Calculated properties

* NaRbCsF3 [P2_1/m, No. 11]: r²SCAN hole effective mass at 2° from the a axis 3.0 mₑ, effective hole mass parallel to b 7.1 mₑ, hole effective mass mh* at 2° from the (001) normal 34 mₑ
* Th6Si2PTe3 [C2/m, No. 12]: r²SCAN+rVV10 product of resistivity and electron mean free path along the least favourable axis 56.1 ×10⁻¹⁶ Ω m²
* monoclinic GAB [C2, No. 5]: r²SCAN average Bader volume of Gd 14.1 Å³, average Bader volume of Al 3.2 Å³, average Bader volume of B 1.4 Å³, average Bader volume of O 12.7 Å³
* ordered Zr0.5Ti0.5Sb0.5As0.5 [P6_3mc, No. 186]: r²SCAN cell volume per atom 20.8 Å3/atom
* Sr2F5 [Ibam, No. 72]: r²SCAN cell volume per atom 14.0 Å3/atom
* La8As4Se3 [C2/m, No. 12]: r²SCAN+rVV10 product of resistivity and electron mean free path along the least favourable axis 31.2 ×10⁻¹⁶ Ω m²
* C4H4N4O2 [Pccn, No. 56]: r²SCAN+rVV10 electron occupation of the 2p subshell per nitrogen atom 3.3, VBM-referenced center of mass of the occupied N 2p partial DOS -4.79 eV
* Sn4Mn3CaO12 [Im-3, No. 204]: r²SCAN+U splitting between the top valence band and the next same-spin band 0.00 eV